DFT results

DFT-LDA predicts that NaSbTe<sub>2</sub> (space group R-3m) (uniaxial [0001] strain of +1.2%) has a m<sub>h</sub>* (harmonic average over directions) of 0.473 m_0, an E<sub>strained</sub> − E<sub>unstrained</sub> of 0.384 meV/atom and a uniaxial stress (tension positive) of 0.392 GPa. GGA-PBE gives IrRu (space group P-6m2) a near-Fermi-level density of states (DOS, window half-width ≈ 0.2 eV) of 0.965 states/eV per atom and an average electron speed at the Fermi level of 5.110 10⁵ m/s. rev-vdW-DF2 predicts that AlBN<sub>2</sub> (space group Pmm2) has a m<sub>h</sub>* (harmonic average over directions) of 1.625 m_0. GLLB-SC predicts that an atomically thin sheet of PtZrS<sub>4</sub> has a theoretical band-gap energy of 1.36 eV. r2SCAN meta-GGA predicts that TiGeO<sub>4</sub> (space group Cmmm) has a lowest optical phonon frequency at Γ (imaginary shown as negative) of 119.4 cm-1. DFT-LDA predicts that GeSi<sub>3</sub> (space group Cm) (uniaxial ε_[100] = +1.5%, ε<sub>⊥</sub> = 0) has a theoretical band-gap energy of 0.43 eV. DFT-LDA gives Nb<sub>3</sub>Hf<sub>2</sub>N<sub>5</sub> (space group I4/mmm) a ΔE<sub>f</sub> of -1.96 eV atom⁻¹. PET-OMat-S (machine-learned potential) predicts that cubic sodium bismuthide (remark: without LO-TO splitting) has a highest phonon wavenumber at q = 0 (without LO–TO splitting) of 147 cm-1. GGA-PBE gives AlSc<sub>2</sub>N<sub>3</sub> (space group C2/c) (+1.5% equibiaxial strain in (100), other strain components zero) a theoretical band-gap energy of 0.51 eV. r2SCAN meta-GGA predicts that NbTaNa<sub>2</sub>O<sub>6</sub> (space group R3) has a VRH shear modulus G of 67.26 GPa, a Young's modulus (Voigt–Reuss–Hill average) of 172.3 GPa, an elastic stiffness c11 of 242.5 GPa, an elastic stiffness c12 of 80.59 GPa and an elastic stiffness c13 of 78.37 GPa. MACE-MPA-0 (machine-learned potential) gives Pd<sub>4</sub>GeSi<sub>3</sub> (space group Pm) (uniaxial [100] strain of +1%) a volume of 15.1 A^3/atom. r2SCAN+D3(BJ) predicts that LaBiAl2O6 (space group P42/mcm) (-3% biaxial strain in the (001) plane) has a CBM effective mass of 0.42 m_0.